First-principles data

1. InSbGeTe4, Cd substituting for In in a sheet, 1 in 4: HSE06 calculated maximum gap around the Fermi energy 0.684 eV, calculated energy gap between occupied and unoccupied states 0.000 eV, maximum atom-resolved spin moment 0.056 μ_B